Calculated properties

rev-vdW-DF2//r²SCAN+rVV10 run on bare α-Al2O3(1-102), etch step *OH + *OH → *O + H2O(g) (H2O forming from OH and a neighbouring OH; once the site has reacted with 2 HF), 1.22 nm² cell (remark: not checked against measurements; a better way to the gas may need less; the product is barely a minimum) finished: E_des of the gaseous product = 2.24 eV
HSE06-D3(BJ)//r²SCAN+rVV10 with a CCSD(T) cluster correction run on α-cristobalite SiO2(101) with 4.9 single silanols per nm², reaction O-AlEt2* + H2O2 → O-AlEt(OOH)* + C2H6 (co-reactant's ligand exchange; following O-H* + AlEt3 → O-AlEt2* + C2H6; the grafted Al is bonded to one O and one OH of the surface), 1.63 nm² cell (remark: not checked against measurements; includes a rearrangement after desorption) finished: energy of desorption of the volatile reaction product = -0.14 eV